Computed values

Crystal	Symmetry	System	Method	Remark	Result
palladosilicide (palladium silicide)	-	dilute Pt impurity	DFT-r2SCAN	it replaces Pd	solute-induced volume change 0.7 Å³ per solute atom
chalcopyrite copper indium diselenide	I-42d	dilute Mn impurity	DFT-r2SCAN	it replaces In	solute-induced volume change -8.7 Å³ per solute atom; solute magnetic moment 4.2 μB